Q: What does DD-r²SCAN give for Mn_{Al} in wurtzite aluminum nitride (in its lowest form at each charge) (remark: not checked against measurements)?
A: The ΔV_rel (q = +1, E_F = E_V) is 0.9 Å³, the relaxation volume of the defect with charge +1, electron chemical potential at the CBM is 7.9 Å³, the linear strain dependence of the formation energy under in-plane biaxial tension on (001), defect charge +1, Fermi level pinned at the valence band edge is 32 meV/%, the minimum ∂E_form/∂ε over orientations, uniaxial tension along [100] with lateral relaxation, charge state +1, Fermi level at E_v is -7 meV/% and the maximum strain derivative of the defect formation energy over orientations, uniaxial tension along [100], charge state +1, Fermi level at the VBM is 48 meV/%.

Q: What does rev-vdW-DF2 give for a single aluminum solute atom on a substitutional site 2.5 Å below the (110) surface of copper (remark: this method missed its lab check on pure metals)?
A: The formation energy of substitutional Al on the Cu site (referenced to the elemental solids) is -0.71 eV and the impurity segregation energy, E(this site) − E(same site type 3.7 Å deep) is -0.04 eV.

Task: estimate the r²SCAN+rVV10 result for wurtzite Al0.67Sc0.33N with Y on 8.33% of the cation sites ((0001) film at +3% biaxial strain, one quasi-random Al28Sc16Y4N48 cell).
Answer: mean basal-plane Born effective charge of N (⊥ c) -2.82 e and Z*_33(N), mean, with axis 3 along c -3.09 e

Task: estimate the HSE06 on r²SCAN geometries result for an O atom (neighbours Zn at 1.92 Å (which has 3 O), Ga at 1.95 Å (3 O), Zn at 2.03 Å (4 O), In at 2.33 Å (6 O); 2.22 Å from the defect) at an O vacancy holding one H (charge -1; as H on metal; the missing O was bonded to 2 In, 1 Ga and 1 Zn; nearest metals In at 2.0 Å, Zn at 2.0 Å, Ga at 2.5 Å, In at 2.6 Å and Zn at 3.1 Å) in amorphous indium gallium zinc oxide with an atomic ratio of In:Ga:Zn = 1:3:6 (remark: such values missed their lab check; a learned potential made the glass; the structure isn't a minimum in HSE06; metals trap two of the electrons, and in HSE06 such forms are almost never as stable as charge +1; includes a lasting rearrangement of the glass).
Answer: NQCC C_Q for ¹⁷O -1.10 MHz and EFG asymmetry parameter η 0.73